| formula | case | functional | remark | result |
|---|---|---|---|---|
| unimolecular decomposition of WF2Cl4(g) to WF2Cl3(g) and Cl(g) | - | r²SCAN-D4//ωB97X-D3(BJ) | not checked against measurements | bond dissociation energy at 0 K 2.77 eV |
| amorphous SiO2 with 4.1 OH per nm² | reaction OH* + iPrOH → OiPr* + H2O (iPrOH = isopropanol), 1.45 nm² cell, gas at 10 Pa | transition-state theory on HSE06-D3(BJ)//r²SCAN+rVV10 | r2SCAN+rVV10 missed its lab check on sticking probabilities; one patch of a glass that a learned potential made; the slab has a lower form | Arrhenius activation energy of the reaction from the adsorbed state (250 °C) 1.48 eV; log10 of the rate constant of the reaction from the adsorbed state in s⁻¹ (250 °C) -2.8; log10 of the reverse rate constant in s⁻¹ (250 °C) 4.3; log10 of the reaction probability per collision (250 °C) -10.3 |
| gas-phase reaction MoO2Br2 + H2 → MoO2HBr + HBr | - | CCSD(T)//PBE0-D3(BJ) | not checked against measurements | reaction enthalpy at 298 K 125.9 kJ/mol |
| amorphous InGaZnO4 of low density (5.24 g/cm³) | O atom (neighbours Ga at 1.98 Å (which has 5 O), In at 2.19 Å (4 O), In at 2.21 Å (5 O), In at 2.23 Å (5 O); 2.47 Å from the defect) at an O vacancy holding two H (charge 0; as two H on metals; the missing O was bonded to 2 In and 1 Ga; nearest metals Ga at 1.8 Å, In at 2.3 Å, In at 2.4 Å, Ga at 3.2 Å and Ga at 3.4 Å) | LAK ΔSCF on r²SCAN geometries | not checked against measurements; a learned potential made the glass | core-level O 1s binding-energy shift (relative to its element's mean in the defect-free film) 0.38 eV |